{"formula": "trigonal In₃Al₃SbP₂As₃", "sg": "P31m, trigonal", "xc": "HSE06", "remark": "doubtful: it includes the strain energy of another functional's geometry", "ΔH_mix relative to InAlPAs (P3m1) and InAlSbAs (P3m1) [meV atom⁻¹]": -8.103}